When the Ir-Zr-Ga compound Ir2ZrGa (No. 139) is calculated with r2SCAN, the formation enthalpy is -0.83 eV per atom.
We ran r2SCAN on the Fe-Pd-Pt compound Fe6Pd12Pt (No. 148) and found that its formation enthalpy is -0.12 eV per atom.
We ran r²SCAN+U+rVV10 on MnHfF6 (manganese hafnium fluoride) (No. 12) and found that its formation enthalpy is -3.58 eV per atom.
We ran r2SCAN on LaRh2B2 (lanthanum rhodium boride) (No. 70) and found that its formation enthalpy is -0.76 eV per atom.
When Ag3Cd2PuO6 (silver cadmium plutonium oxide) (No. 12) is calculated with r²SCAN+U, the formation enthalpy is -1.39 eV per atom.
We ran r2SCAN on the La-Ni-Al compound LaNi3Al2 (No. 191) and found that its formation enthalpy is -0.51 eV per atom.
We ran r²SCAN+U on Mn8O10Cl3 (No. 1) and found that its formation enthalpy is -1.94 eV per atom.
We ran r2SCAN on YMgInGa (Pmmm) and found that its formation enthalpy is -0.49 eV per atom.
We ran r2SCAN on the W-Cr compound WCr (No. 221) and found that its formation enthalpy is 0.14 eV per atom.
When Mn3Br7Cl (P3m1) is calculated with r²SCAN+U+rVV10, the formation enthalpy is -1.01 eV per atom.
We ran r²SCAN+rVV10 on Eu3TaAs3O (No. 62) and found that its formation enthalpy is -1.71 eV per atom.
We ran r2SCAN on the Co-Pd-Zn compound CoPd6Zn (No. 123) and found that its formation enthalpy is -0.16 eV per atom.
When Pb2VO(PO4)2 (P21/c) is calculated with r²SCAN+U, the formation enthalpy is -2.30 eV per atom.
We ran r2SCAN on Ca2MnGe2 (calcium manganese germanide) (No. 12) and found that its formation enthalpy is -0.62 eV per atom.
When the V-Zn compound V5Zn (No. 12) is calculated with r2SCAN, the formation enthalpy is 0.01 eV per atom.
Experiment gives PuBe13 (Fm-3c) a formation enthalpy of -35.7 kcal/mol (298 K). We ran r2SCAN on plutonium beryllide (No. 226) and found that its formation enthalpy is -0.14 eV per atom.
We ran r²SCAN+rVV10 on the La-Rh-Ag-Bi compound La2RhAgBi4 (No. 115) and found that its formation enthalpy is -0.66 eV per atom.
We ran r2SCAN on the Li-Pd-In compound LiPd2In (No. 139) and found that its formation enthalpy is -0.63 eV per atom.
When SrSnSb2 (strontium tin antimonide) (No. 140) is calculated with r²SCAN+rVV10, the formation enthalpy is -0.61 eV per atom.
When CrTa2O6 (chromium tantalum oxide) (No. 2) is calculated with r²SCAN+U, the formation enthalpy is -2.91 eV per atom.
We ran r²SCAN+rVV10 on Na3Ce2AcTe6 (sodium cerium actinium telluride) (No. 12) and found that its formation enthalpy is -1.59 eV per atom.
When MnBAsO (Pmc21) is calculated with r2SCAN, the formation enthalpy is -0.87 eV per atom.
We ran r2SCAN on the Ba-Pd-Au compound Ba5Pd2Au (No. 140) and found that its formation enthalpy is -0.51 eV per atom.
When the Sc-Ir-Zn compound Sc5IrZn4 (No. 123) is calculated with r2SCAN, the formation enthalpy is -0.56 eV per atom.
When La2USe5 (Pnma) is calculated with r²SCAN+rVV10, the formation enthalpy is -2.10 eV per atom.
When Sr2CdPtO6 (strontium cadmium platinum oxide) (No. 14) is calculated with r2SCAN, the formation enthalpy is -1.72 eV per atom.
When Ba2AlCr2F11 (barium aluminum chromium fluoride) (No. 145) is calculated with r²SCAN+U, the formation enthalpy is -3.59 eV per atom.
We ran r2SCAN on the Ti-Cu-Ga compound TiCu3Ga (No. 63) and found that its formation enthalpy is -0.19 eV per atom.
We ran r2SCAN on the Mn-Zn-Ga compound MnZn6Ga2 (No. 12) and found that its formation enthalpy is -0.01 eV per atom.
When the Hf-Fe-Rh compound HfFe4Rh (No. 216) is calculated with r2SCAN, the formation enthalpy is -0.22 eV per atom.
When GdSI (No. 59) is calculated with r²SCAN+rVV10, the formation enthalpy is -2.03 eV per atom.
When the Y-Ag compound Y2Ag (No. 62) is calculated with r2SCAN, the formation enthalpy is -0.22 eV per atom.